Calculated properties

a free-standing (112) film of 8 cation layers cut from tetragonal (P42/nmc) ZrO2, indexed on a 3.6 × 3.6 × 5.2 Å cell, 1×2 cell, bare | PBEsol on r2SCAN+rVV10 geometries (remark: not checked against measurements; it may have no barrier to the lower form; only metastable) | E_surf (mean of both faces): 1.6 J/m² | ΔE_tot w.r.t. the bulk P21/c phase: 527.2 meV per cation | magnitude of the vacuum potential step across the slab: 0.29 eV
Pca2_1 Hf0.5Zr0.5O2 (010) slab in vacuum (2 cation layers), c as the polar axis, Hf and Zr alternating plane by plane, 2 O removed from each face of the 27 Å² slab cell with 2 F added for each one | r2SCAN on r2SCAN+rVV10 geometries (remark: not checked against measurements; it may have no barrier to the lower form; only metastable) | E_surf (mean of both faces, relative to the crystal and free HF and H2O at 0 K): -1.0 J/m² | energy with respect to the bulk monoclinic (P21/c) phase and isolated HF and H2O molecules at 0 K: -792.9 meV per cation | magnitude of the vacuum potential step across the slab: 0.00 eV
Pca2_1 HfO2 (010) slab in vacuum (6 cation layers), top and bottom surfaces each with 1 NH replacing oxygen per 26 Å² cell, polar direction c | HSE06 on r2SCAN+rVV10 geometries (remark: not checked against measurements) | E_surf (mean of both faces, relative to the crystal and free NH3 and H2O at 0 K): 2.5 J/m² | energy with respect to the bulk monoclinic (P21/c) phase and isolated NH3 and H2O molecules at 0 K: 769.3 meV per cation | E(parent bulk) − E(monoclinic P21/c bulk): 72.4 meV per cation | ΔE per O → NH substitution vs. the bare slab (NH3 in, H2O out, negative if favorable): 1.014 eV